DFT results

interstitial H in amorphous In-Ga-Zn oxide (In:Ga:Zn = 10:1:1), Fermi level at the conduction band minimum, against ½H2 / HISS (remark: a learned potential made the glass; the activation energy is too high, to judge by measurements) / sample-to-sample standard deviation of the sum of the lowest formation energy and the long-range migration barrier, charge state +1: 0.09 eV
hydrogen interstitial (H_i) in a-In-Ga-Zn-O with In:Ga:Zn = 1:2:1, EF − E_CBM = 0, Δμ = 0 with respect to ½H2 / HSE06 hybrid DFT (remark: a learned potential made the glass; the activation energy is too high, to judge by measurements) / sample-to-sample standard deviation of the sum of the lowest formation energy and the long-range migration barrier, charge state +1: 0.15 eV